Within r2SCAN, hexagonal Sn4SrBaAs4 [P-6m2, hexagonal] (spin polarisation off) is found to have an energy of formation of -0.6 eV per atom.